r²SCAN+rVV10 run on Ru self-diffusion in bulk Ru (remark: the same calculation in r2SCAN missed its lab check) finished: formation energy of the Ru vacancy = 3.07 eV, formation energy of the Ru self-interstitial = 8.99 eV